Calculated properties

When a film of Ta(110) on corundum-type Al2O3(11−20) is calculated with r2SCAN+rVV10, the interfacial separation is 1.54 Å.

In experiments on Au on GaSb, the Schottky barrier for electrons is 0.61 eV (300 K, n-type; average where reported values spread) and the Schottky barrier for holes is 0.07 eV (interface Fermi level above valence band maximum). We ran r2SCAN+rVV10 with HSE06 band edges on a face-centered cubic Au(100) contact on cubic GaSb(100), coincidence cell 4 (remark: this method failed a lab check: a barrier's change between two metals on one substrate) and found that its n-type SBH is 0.644 eV and its p-type SBH is -0.0297 eV.

When P42/mnm TiO2(110) on P21 Te2O5(001), fit 2 is calculated with r2SCAN+rVV10 with HSE06 band edges, the ΔEv (TiO2 relative to Te2O5) is 0.521 eV and the ΔEc (TiO2 relative to Te2O5) is 0.561 eV.

We ran r2SCAN+rVV10 on a scheelite-type CaWO4(001)/triclinic HfZrO4(001) [baddeleyite (001)] junction and found that its separation work is 2.20 J/m², its shortest nearest-neighbour distance across the interface is 2.21 Å and its interface dipole is -0.240 eV.

We ran r2SCAN+rVV10 on an orthorhombic CaZrO3(100)/orthorhombic Bi2SiO5(110) junction and found that its separation work is 1.49 J/m², its shortest nearest-neighbour distance across the interface is 2.08 Å and its interface dipole is 0.915 eV.

When a cubic NaF(100)/cubic Mg2Sn(110) junction is calculated with r2SCAN+rVV10, the separation work is 0.359 J/m², the shortest nearest-neighbour distance across the interface is 1.99 Å and the interface dipole is -2.62 eV.

When a cubic SrF2(110)/cubic CsPbCl3(100) junction, coincidence cell 2 is calculated with r2SCAN+rVV10, the separation work is 0.502 J/m², the shortest nearest-neighbour distance across the interface is 2.59 Å and the interface dipole is -0.928 eV.

When the cubic CaS(100)/tetragonal LaOF(001) interface is calculated with r2SCAN+rVV10 with HSE06 band edges, the ΔEv (CaS relative to LaOF) is 0.986 eV and the ΔEc (CaS relative to LaOF) is -2.01 eV.

When a delafossite PtCoO2(11-20)/rhombohedral CuAlO2(11-20) junction, coincidence cell 2 is calculated with r2SCAN+rVV10 (remark: this method failed a lab check: work of separation), the separation work is 3.91 J/m².

We ran r2SCAN meta-GGA on YCu4Ga [Cmmm] and found that its total magnetic moment per atom is 0.00 μ_B/atom.

When a tetragonal MoO2(100)/tetragonal Cu2CdSnS4(103) junction is calculated with r2SCAN+rVV10 (remark: this method failed a lab check: work of separation), the separation work is 0.730 J/m².

When R-3m PtTe(0001) on P63mc AlN(10-10) is calculated with r2SCAN+rVV10 with HSE06 band edges (remark: this method failed a lab check: a barrier's change between two metals on one substrate), the n-type SBH is 3.63 eV and the p-type SBH is 2.01 eV.